Computed values

r²SCAN+SOC predicts that a (100)-oriented surface of Al1 Ga3 La1 in No. 107 (6.7-Å-thick slab) has a work function of 4.03 eV.